Task: estimate the r2SCAN result for monoclinic Tl8Cd3Zn9Te16 (space group P2).
Answer: mean atomic volume 30.5 A^3/atom